At the GGA-PBEsol level, HfMoN2 (space group Pnnm) (+0.5% uniaxial strain along [010]) shows a lattice parameter along the a axis of 5.023 angstrom, a unit cell dimension b of 5.764 angstrom, a unit cell dimension c of 2.963 angstrom, a ρ_calc of 11.71 g/cm3, a mean nearest-neighbour (NN) spacing of 2.219 angstrom and a shortest N nearest-neighbour distance of 2.218 angstrom.
At the SCAN level, cubic PbTiO3 (space group Pm-3m) (starting from the Pm-3m structure) shows an E − E(P4mm) of 21.74 meV/atom.
At the PET-OMAD-S+D3(BJ) (machine-learned potential) level, SrHfSb2Te2 (space group P4mm) (remark: without LO-TO splitting) shows a highest Γ-point phonon frequency of 164 1/cm.
According to PBE+D3(BJ), β-InSe has a cell volume per atom of 30 Å³/atom.
According to r²SCAN, ordered AlP0.5As0.5 (space group P-4m2) has a theoretical direct band gap of 1.818 eV.
At the WC level, TaTi2C3 (space group Immm) shows an electronic density of states near the Fermi level (within about 0.2 eV) of 0.274 states/eV per atom.
At the GGA-PBEsol level, MgBeSe2 (space group R-3m) shows a ρ_calc of 4.601 g/cm3, a mean nearest-neighbour (NN) spacing of 2.535 angstrom, a lattice parameter along the a axis of 3.630 angstrom, a unit cell dimension c of 18.15 angstrom and a mean Be-site bond distance (CN = 6) of 2.482 angstrom.
According to GGA-PBE, Mo3Fe3Sn2 (space group Amm2) (-1.2% uniaxial strain along [001]) has an electronic density of states near the Fermi level (within about 0.2 eV) of 0.581 states/eV per atom, a spin polarisation near the Fermi level of 5.11 % and a maximum atom-resolved spin moment of 2.457 Bohr magnetons.
At the GGA-PBEsol level, RuMo2Si6 (space group P-3m1) shows a formation enthalpy of -0.2 eV atom⁻¹.
According to GFN1-xTB (tight binding), a sheet of WSSe (+3% in-plane uniaxial strain perpendicular to the shortest lattice vector) has an electron effective mass m* of 0.42 m0.
According to GGA-PBEsol, CdPbSSe (space group P3m1) has a formation enthalpy of -0.4 eV atom⁻¹.
According to optB88-vdW, ordered GeS1.75Se0.25 (space group R3m) (remark: doubtful: it includes the strain energy of another functional's geometry) has a formation enthalpy of -0.3 eV atom⁻¹.